Formula	Symmetry	Functional	Electronic density of states near the Fermi level (within about 0.4 eV) [states/eV per atom]
ZrMoN$_2$ (zirconium molybdenum nitride)	P-6m2, hexagonal	DFT-PBE	0.284